## Sc8C4Sb2AsP (Imm2)
GGA-PBEsol results
P–neighbour distance averaged over the 6 closest atoms: 2.723 Å